According to PBEsol on HSE06 geometries, the hydrogen–nitrogen complex (H_i–N_O) in alpha-Al2O3 (charge state -1, total spin 1/2, approximate point group C1) (remark: this charge is never the stable one) has a combined contribution of all aluminum atoms to the net spin magnetisation of 0.03 electrons, a combined contribution of all hydrogen atoms to the net spin magnetisation of 0.61 electrons, a combined contribution of all nitrogen atoms to the net spin magnetisation of 0.00 electrons and a combined contribution of all oxygen atoms to the net spin magnetisation of 0.36 electrons.